formula, space group, system, functional, result
cubic La2Sn2O7 (lanthanum stannate), No. 227, "cadmium on the tin site (Cd_Sn), 1 out of 8", BEEF-vdW, total magnetization of the cell 1.998 Bohr magnetons; largest atomic spin magnetic moment 0.212 Bohr magnetons
monoclinic In5N2P3, No. 8, "(010) face, 3.9 Å thick", r2SCAN, ionization potential (IP) 5.64 eV
trigonal ordered In0.875Al0.125As0.375Sb0.625, No. 156, "neutral antimony interstitial (Sb_i), supercell size: 48 atoms", r2SCAN, max. displacement of host atoms 1.455 angstrom
MnAsSe4, -, "neutral selenium-on-arsenic antisite (Se_As) in a sheet, supercell size: 36 atoms", PBEsol, DOS within ~0.4 eV of EF 0.341 states/eV per atom; DOS spin polarization near EF 2.20 %; total magnetization of the cell 14.01 Bohr magnetons; largest atomic spin magnetic moment 2.595 Bohr magnetons
orthorhombic MnAl3, No. 69, -, PBEsol, longitudinal sound speed in the polycrystalline material 7.584 km/s; isotropic aggregate VS 4.466 km/s; Debye temperature ΘD from the average sound velocity 614.9 K
triclinic ZnInGa3, No. 1, "silver on the zinc site (Ag_Zn), 1 out of 5", r²SCAN+SOC, DOS within ~0.4 eV of EF 0.322 states/eV per atom
Mg2Si, Fm-3m, "(111) surface, 14.6 Å film", HSE06@PBE, EA 2.63 eV
LaMnO3, R-3c, -, r²SCAN+rVV10, net spin moment 0.80 μB/atom